Calculations on a pair made of yttrium incorporated on the hafnium sublattice and yttrium incorporated on the hafnium sublattice in hafnium oxide (HfO<sub>2</sub>) [#29] (charge -1, spin 1/2, about C1 symmetry, nucleus: O with 3 Hf at 2.05 to 2.28 Å, 2.37 Å from the atom with the most spin) with HSE06 (remark: this charge is never the stable one; the electron may be partly the host's own) yield a p-projected spin magnetization within the atom's PAW sphere of 0.220 electrons.
Calculations on platinum incorporated on the aluminum sublattice in sapphire (alumina) (charge -1, spin 1, about C3 symmetry, nucleus: O with 3 Al at 1.81 to 1.95 Å and 1 Pt at 2.22 Å, 2.22 Å from the atom with the most spin, mean of 3 alike) with HSE06 yield a p-projected spin magnetization within the atom's PAW sphere of 0.084 electrons.
With HSE06, we obtain for nitrogen incorporated on the oxygen sublattice in zirconium silicate (ZrSiO<sub>4</sub>) [#141] (charge +2, spin 1/2, about C1 symmetry, nucleus: O with 1 Si at 1.60 Å and 2 Zr at 2.16 to 2.32 Å, 2.8 Å from the atom with the most spin) (remark: a lower, rearranged state exists) a p-projected spin magnetization within the atom's PAW sphere of 0.022 electrons.
Calculations on a pair made of interstitial nitrogen and silicon incorporated on the aluminum sublattice in wurtzite aluminum nitride (charge -1, spin 1/2, about C1 symmetry, nucleus: N with 1 Si at 1.82 Å and 3 Al at 1.89 to 1.90 Å, 1.82 Å from the atom with the most spin, mean of 2 alike) with HSE06 (remark: this charge is never the stable one) yield a p-projected spin magnetization within the atom's PAW sphere of 0.038 electrons.